Task: estimate the harmonic transition-state theory on r²SCAN+rVV10//rev-vdW-DF2 result for the CH₂C(C)CH* → CH₂CC* + CH* step on ruthenium/silicon-terminated CsCl-type RuSi(110) (remark: the same calculation in rev-vdW-DF2 missed its lab check on barriers).
Answer: lg(k_fwd/s⁻¹) at 200 °C 4.4, lg(k_fwd/s⁻¹) at 300 °C 6.1, lg(k_fwd/s⁻¹) at 400 °C 7.3 and base-10 logarithm of the per-site reverse rate constant in s⁻¹ at 300 °C and unit coverages 6.7

Q: What does PBEsol give for (30-34)[1-210] symmetric tilt grain boundary in hcp Re (remark: not checked against measurements; the work of separation may be too high; may not be converged; may depend on the cell's size)?
A: The work of separation is 6.22 J m⁻².

Q: What does harmonic transition-state theory on rev-vdW-DF2 give for SiF₂(ads) → SiF(ads) + F(ads) on Mo(110) at a Si precoverage of 14.3 nm⁻² (slab cell with a surface area of 1.12 nm²) (remark: this method missed its lab check on clean surfaces' barriers; the saddle has no imaginary mode on a rigid slab)?
A: The lg(k_fwd/s⁻¹) at 200 °C is 4.5, the lg(k_fwd/s⁻¹) at 300 °C is 5.9, the lg(k_fwd/s⁻¹) at 400 °C is 6.8, the base-10 logarithm of the per-site reverse rate constant in s⁻¹ at 300 °C and unit coverages is 6.8 and the log10 of the reactive sticking probability at 300 °C is 0.0.

Q: What does r²SCAN give for an O atom (bonded to 2 Ga and 1 Zn; 3.16 Å from the defect) at an O vacancy holding two H (charge +2; as one H on metal and a hydroxyl; the missing O was bonded to 3 Ga; nearest metals Ga at 1.6 Å, Ga at 2.0 Å, Ga at 2.7 Å, Ga at 3.4 Å and Ga at 3.4 Å) in gallium zinc oxide (amorphous, 2 Ga per 1 Zn) (remark: such values missed their lab check; a learned potential made the glass; includes a lasting rearrangement of the glass)?
A: The electric quadrupole coupling constant C_Q of the O-17 nucleus is -5.75 MHz and the asymmetry parameter η of the electric field gradient tensor is 0.76.

Task: estimate the RPBE//rev-vdW-DF2 result for MoO(OH)Br₂* → MoOBr₂* + OH* on Si-terminated Mo₃Si(110) (remark: this method puts whole depositions too far uphill).
Answer: energy of reaction with all species adsorbed separately -0.20 eV

Task: estimate the r²SCAN+rVV10//rev-vdW-DF2 result for the reaction Rh(MeCp)* + O* → Rh(cyclo[C(CH2)CHCHCHCH])* + OH* on Rh(211) (remark: the same calculation in rev-vdW-DF2 missed its lab check; the slab's lower magnetic state isn't used).
Answer: activation barrier from reactants adsorbed at infinite separation 1.38 eV

Task: estimate the CCSD(T)//ωB97X-D3(BJ) result for the gas-phase dissociative ionization e⁻ + AlF2(NH2) → AlF2⁺ + NH2 + 2 e⁻ (remark: not checked against measurements).
Answer: minimum energy thermochemically required for the reaction at 0 K 13.25 eV

Task: estimate the r²SCAN-D4/SMD//B3LYP-D4 result for the splitting of [BF₂(OH)-OH]⁻ at its B-O bond by HF with water as the solvent (microsolvated by 3 additional H2O, c(etchant) = 1 mol/L, dissociative path) (remark: this method missed its lab check).
Answer: free energy of the pre-reaction complex with respect to the isolated reactants at 25 °C -1.4 kJ mol⁻¹, relative Gibbs free energy of the intermediate at 25 °C (bond broken and not replaced, separated reactants = 0) 46.9 kJ mol⁻¹ and relative Gibbs energy of the post-reaction complex (25 °C, separated reactants as zero) -15.6 kJ mol⁻¹

Q: What does HSE06 on r²SCAN geometries give for an O atom (bonded to 2 Ga and 1 Zn at 1.83 to 1.91 Å) in InGaZnO₄ (amorphous, low density, 4.75 g/cm³) (defect-free quenched configuration #7) (remark: such values missed their lab check; a learned potential made the glass)?
A: The electric quadrupole coupling constant C_Q of the O-17 nucleus is 5.00 MHz.

Task: estimate the RPBE//r²SCAN+rVV10 result for the removal of one surface atom as Si(g) on bare Si(111), with adatoms and rest atoms (2×2) (1.53 nm² cell) (remark: not checked against measurements; an upper bound).
Answer: ΔE_removal at the most favorable site found, with any ligands drawn from the surface 4.85 eV

Q: What does a collision-limit estimate on ωB97M-V//PBE0-D3(BJ) give for the gas-phase reaction SiMe3Br → SiMe3 + Br (remark: not checked against measurements)?
A: The upper-limit estimate of log10(k∞ / s⁻¹) at T = 200 °C is -29.5, the upper-limit estimate of log10(k∞ / s⁻¹) at T = 300 °C is -21.4 and the upper-limit estimate of log10(k∞ / s⁻¹) at T = 400 °C is -15.7.

Q: What does r²SCAN with semicore states give for an O atom (bonded to 2 In and 2 Zn at 1.96 to 2.12 Å) in a-InGaZnO (In:Ga:Zn = 5:1:6) (defect-free quenched configuration #3) (remark: such values missed their lab check; a learned potential made the glass)?
A: The electric quadrupole coupling constant C_Q of the O-17 nucleus is 3.33 MHz.

Task: estimate the ωB97M(2)//PBE0-D3(BJ) result for the gas-phase reaction Rh(thd)(C2H4)2 → Rh(thd)(C2H4) + C2H4 (thd: 2,2,6,6-tetramethyl-3,5-heptanedionato) (remark: not checked against measurements).
Answer: BDE at 298 K 189.0 kJ mol⁻¹

Q: What does r²SCAN give for an Ir-for-Hf substitution in monoclinic hafnium oxide (charge state -3) (remark: such values missed their lab check, which had only other elements; the frozen core may make Hf's shifts 10 to 20% too large)?
A: The Hf 4f binding energy shift relative to defect-free bulk in the initial-state approximation (single atom 2.7 Å from the defect centre) is -0.80 eV, the Hf 4f binding energy shift relative to defect-free bulk in the initial-state approximation (single atom 2.9 Å from the defect centre) is -0.67 eV, the Hf 4f binding energy shift relative to defect-free bulk in the initial-state approximation (single atom 3.5 Å from the defect centre) is -0.55 eV, the mean initial-state Hf 4f binding energy shift of 2 atoms at 3.6 Å from the defect centre, relative to the pristine crystal is -0.75 eV and the Hf 4f binding energy shift relative to defect-free bulk in the initial-state approximation (single atom 4.2 Å from the defect centre) is -0.85 eV.

Q: What does LAK on r²SCAN geometries give for an O atom (neighbours In at 2.04 Å (which has 3 O), In at 2.10 Å (5 O), In at 2.27 Å (5 O); 3.08 Å from the defect) at an O vacancy (charge +1; the missing O was bonded to 4 In; nearest metals In at 1.9 Å, In at 2.2 Å, In at 2.2 Å, In at 2.7 Å and In at 4.0 Å) in amorphous In₂O₃ (remark: not checked against measurements; a learned potential made the glass; it may ionize in a larger cell; this form is never the stable one in HSE06)?
A: The Fermi contact coupling A_iso of ¹⁷O is -38.6 MHz, the smallest-magnitude ¹⁷O A-tensor principal component is -28.6 MHz, the principal value of A(¹⁷O) with the second-largest magnitude is -29.0 MHz and the ¹⁷O hyperfine tensor eigenvalue of greatest magnitude is -58.2 MHz.

Q: What does ωB97X-D3(BJ) give for gaseous H2NCH2CH2NH2 (name: ethylenediamine)?
A: The length of the shortest C-N bond is 1.459 Å, the longest bonded C–N distance is 1.466 Å, the N–H bond length is 1.013 Å, the length of the shortest C-H bond is 1.093 Å, the longest bonded C–H distance is 1.104 Å and the distance between the C atoms is 1.521 Å.